According to DFT (PBEsol), cubic RhPt (Pm$\bar{3}$m, #221) has a heat of formation of 0.23 eV atom⁻¹.